Computed values

Formula & Symmetry & System & Functional & Result \\
\hline
WMo2S6 & Cm & sheet, 2 layers & PBE+D3(BJ) & theoretical band gap 1.3 eV \\
ScAlO3 & R3c & - & PBE & static dielectric constant 16 \\